Simulation summary

a-InGaZnO4 at a low density of 5.53 g/cm³, O atom (of a hydroxyl; neighbours Zn at 1.87 Å (which has 4 O), Zn at 1.93 Å (4 O); H at 0.989 Å; 0.99 Å from the defect) at interstitial H (charge +1; as a hydroxyl; nearest metals Zn at 2.4 Å, Zn at 2.5 Å, Zn at 2.7 Å, In at 3.1 Å and Ga at 3.4 Å) by LAK with a full core hole on r2SCAN geometries (remark: such values missed their lab check; a learned potential made the glass; includes a lasting rearrangement of the glass) -> ΔE_onset (O K-edge XAS, relative to the same atom without the defect) 1.58 eV, O K-edge XAS centroid shift vs. the same atom in the defect-free structure 1.14 eV
amorphous In-Zn-O with In:Zn = 1:3, O atom (neighbours Zn at 1.99 Å (which has 4 O), Zn at 2.04 Å (5 O), Zn at 2.05 Å (5 O), In at 2.14 Å (5 O); 3.56 Å from the defect) at an O vacancy (charge 0; the missing O was bonded to 2 In and 2 Zn; nearest metals In at 1.7 Å, Zn at 2.3 Å, In at 2.5 Å, Zn at 2.6 Å and Zn at 3.1 Å) by LAK with a full core hole on r2SCAN geometries (remark: such values missed their lab check; a learned potential made the glass; it may ionize in a larger cell; includes a lasting rearrangement of the glass) -> ΔE_onset (O K-edge XAS, relative to the same atom without the defect) -0.27 eV, O K-edge XAS centroid shift vs. the same atom in the defect-free structure 0.15 eV
amorphous indium gallium zinc oxide with an atomic ratio of In:Ga:Zn = 4:2:3, O atom (neighbours In at 2.11 Å (which has 5 O), In at 2.14 Å (6 O), In at 2.18 Å (5 O); 2.56 Å from the defect) at an O vacancy (charge +2; the missing O was bonded to 1 In, 2 Ga and 1 Zn; nearest metals In at 2.2 Å, Ga at 2.2 Å, Ga at 2.4 Å, Zn at 3.1 Å and Ga at 3.2 Å) by r2SCAN with half a core hole (remark: such values missed their lab check; a learned potential made the glass; the structure isn't a minimum in HSE06) -> ΔE_onset (O K-edge XAS, relative to the same atom without the defect) -0.17 eV, O K-edge XAS centroid shift vs. the same atom in the defect-free structure -0.19 eV
amorphous indium gallium zinc oxide with an atomic ratio of In:Ga:Zn = 1:2:1, O atom (neighbours Ga at 1.83 Å (which has 4 O), Ga at 1.90 Å (4 O), Zn at 2.08 Å (4 O); 2.48 Å from the defect) at an O vacancy (charge +2; the missing O was bonded to 1 In, 2 Ga and 1 Zn; nearest metals Ga at 2.4 Å, Zn at 2.5 Å, In at 2.5 Å, Ga at 2.8 Å and Ga at 3.6 Å) by LAK with a full core hole on r2SCAN geometries (remark: such values missed their lab check; a learned potential made the glass) -> ΔE_onset (O K-edge XAS, relative to the same atom without the defect) -0.27 eV, O K-edge XAS centroid shift vs. the same atom in the defect-free structure -0.21 eV